Crystal	Space group	Functional	Remark	net magnetic moment μ [μB/atom]
BaC2	Cmce	DFT-r2SCAN	-	0.00
NiCu₃O₆	R3, #146	DFT-HSE06	-	0.10
BaAlRhO4	Pc	DFT-r2SCAN	-	0.00
NbCuSiSb	P4/nmm	r²SCAN+rVV10	-	0.00
CoCrSi₂	P2₁, #4	DFT-r2SCAN	-	0.20
BeSn2N2	Pmc21	r²SCAN+rVV10	-	0.00
ordered InSb₀.₅As₀.₅	P4̄m2, #115	r²SCAN+rVV10	-	0.00
TiCaSe₂	R3̄m, #166	DFT-r2SCAN	-	0.00
MgSiO2(CO3)	P1	r²SCAN+rVV10	-	0.00
ZrFeBi	F-43m	DFT-r2SCAN	the magnetic order is undecided	0.34
IrCu₃O₅	P2/m, #10	DFT-r2SCAN	-	0.02
KCN	P41	DFT-r2SCAN	-	0.00